First-principles data

crystal; symmetry; theory; result
Ti3V5O16; Cm, No. 8; r2SCAN+U; electron m* (∥ b) 1.8 m_0
Rb2SnI3Br; Immm, No. 71; r2SCAN+rVV10; "electron m* (∥ b) 0.054 m_0; effective electron mass in the a direction 1.0 m_0"
acetamide (C2H5NO); R3c, No. 161; r2SCAN+rVV10; "ab-plane effective electron mass 2.0 m_0; me* along c 3.5 m_0"
Pb2HgI4; R-3m, No. 166; r2SCAN+rVV10; "ab-plane effective electron mass 0.27 m_0; me* along c 1.1 m_0"
Pd2PoO4; I41/a, No. 88; r²SCAN; "ab-plane effective electron mass 2.2 m_0; me* along c 1.3 m_0"
Rb6H5I; C2/m, No. 12; r2SCAN+rVV10; "effective electron mass at 5° to the a* axis 1.3 m_0; effective mass of electrons at an angle of 5° to the crystallographic c axis 1.5 m_0; electron m* (∥ b) 2.4 m_0"
FrRbHgF4; I4mm, No. 107; r²SCAN; "ab-plane effective electron mass 0.56 m_0; me* along c 0.63 m_0"
C7H3AgN2O2S; P21/c; r2SCAN+rVV10; "electron m* (∥ b) 2.2 m_0; effective mass of electrons in the [10−1] direction 2.9 m_0; electron effective mass me* at 25° to [101] 5.5 m_0"
NpI4Cl; I4/m, No. 87; r2SCAN+rVV10; "ab-plane effective electron mass 3.2 m_0; me* along c 8.0 m_0"
Ba2Cu2NpS5; C2/m; r²SCAN; "electron m* (∥ b) 3.4 m_0; electron effective mass me* at 18° from the (001) normal 11 m_0"
YGe2TaO8; I-4m2, No. 119; r²SCAN; "ab-plane effective electron mass 1.8 m_0; me* along c 3.4 m_0"
Ca2MgBr6; C2/m, No. 12; r2SCAN+rVV10; "electron m* (∥ b) 0.35 m_0; electron effective mass me* at 21° to [101] 0.41 m_0; electron effective mass me* at 2° to [10−1] 0.55 m_0"
C8H6BrNS; P212121; r2SCAN+rVV10; "effective electron mass in the a direction 8.0 m_0; me* along c 11 m_0; electron m* (∥ b) 30 m_0"
CuHgPuO5; C2/c, No. 15; r²SCAN; "electron effective mass at 2° from the a axis 2.1 m_0; electron m* (∥ b) 3.7 m_0; electron effective mass me* at 2° from the (001) normal 5.0 m_0"
Au2O(SeO3)2; Pba2, No. 32; r2SCAN+rVV10; "electron m* (∥ b) 0.68 m_0; effective electron mass in the a direction 1.2 m_0; me* along c 2.2 m_0"
GdInTeSe; R3m, No. 160; r2SCAN+rVV10; "ab-plane effective electron mass 0.84 m_0; me* along c 3.2 m_0"